L12 TaRh3 / PBEsol+SOC / density of states within about 0.2 eV of the Fermi level 0.518 states/eV per atom / mean Fermi velocity 5.326 10⁵ m/s
WNbGeSi3 (Cm, No. 8) / LDA / density of states within about 0.2 eV of the Fermi level 0.262 states/eV per atom